Calculated properties

compound; case; theory; remark; percentage of sites with q = 0 as the lowest-energy charge state [%]
O-vacancy defect in a-In-Ga-Zn-O of metal composition In:Ga:Zn = 1:3:6 (atomic); no. of sampled sites that can trap electrons: 32, Fermi level position: CBM; r2SCAN; "a learned potential made the glass; not checked against measurements"; 28